{"compound": "AlIn3P2Sb2", "space_group": "Cm", "method": "OFR2", "energy of mixing ΔE_mix (reference states: Al2PSb and In2PSb, both in space group Cm) [meV per atom]": 4.894}